We ran MEAM (force field) on CuNi(110) surface in Pm-3m (slab thickness = 8.0 Å) and found that its surface energy is 0.98 J/m2.
We ran WC on Ta substituting for V in VFeCoGe in F-43m (1 in 8) and found that its density of states within about 0.4 eV of the Fermi level is 0.686 states/eV per atom, its net spin moment of the cell is 15.69 μB and its largest spin moment on one atom is 1.035 μB.
We ran DFT-r2SCAN on a sheet of BiSbSe$_{3}$ in R3m (2-layer) (remark: doubtful) and found that its ionization energy is 5.54 eV.
We ran DFT (LDA) on GeSiC$_{2}$(11-20) surface in R3m (slab thickness = 9.5 Å) and found that its work function is 4.89 eV.